Calculated properties

A surface Al atom (bonded to 3 N, and to C of the adsorbate; 0.1 Å above the adsorbate-free surface's top heavy atom) beside intact adsorbed C2H4 on pristine AlN (10-10) facet (adsorbed at a surface density of 1.08 × 10¹⁴ per cm²) was studied in PBEsol ΔSCF on r²SCAN+rVV10 geometries (remark: its lab check passed, but had no case like this; its calibration, in a metal, may not carry over), where its Al 2p3/2 XPS peak position on a binding-energy scale zeroed at the adsorbate-free surface's vacuum level and calibrated with one measured line equals 77.55 eV. Within rev-vdW-DF2, the (201) surface of IrSi [Pnma] (outer planes as cut: IrSi/IrSi/Ir/Si at depths of 0.0/1.0/1.2/1.6 Å, axes: 5.6 × 3.3 × 6.3 Å) (remark: not checked against measurements) is found to have a surface energy of 2.49 J/m2.